N_O near the a-SiO2/a-InGaZnO4 interface, 3.0 Å into the amorphous InGaZnO4 from interface 1, at a site bonded to 1 Ga + 1 In + 2 Zn; HSE06 (remark: one site in one model; this method missed its lab check); one third of the trace of the 14N hyperfine tensor A, atom with the most spin, charge state +4: 39.0 MHz